Compound	Space group	Method	Result
orthorhombic Ni2 Sc5 Y2	Cmce	r²SCAN	average partial charge on yttrium by Bader partitioning 0.27 e; average partial charge on scandium by Bader partitioning 0.71 e; average partial charge on nickel by Bader partitioning -2.04 e
orthorhombic As2 Sn2 Ti5	Cmce	r²SCAN	average partial charge on titanium by Bader partitioning 1.19 e; average partial charge on tin by Bader partitioning -1.30 e; average partial charge on arsenic by Bader partitioning -1.68 e
monoclinic C4H12CuN10O2	P2_1/c	r2SCAN+rVV10	average partial charge on copper by Bader partitioning 1.14 e; average partial charge on carbon by Bader partitioning 0.71 e; average partial charge on oxygen by Bader partitioning -1.26 e; average partial charge on nitrogen by Bader partitioning -0.60 e; average partial charge on hydrogen by Bader partitioning 0.38 e
Ba2Pd3AgGa4	P-4m2	r²SCAN	average partial charge on barium by Bader partitioning 1.26 e; average partial charge on palladium by Bader partitioning -0.87 e; average partial charge on silver by Bader partitioning -0.47 e; average partial charge on gallium by Bader partitioning 0.14 e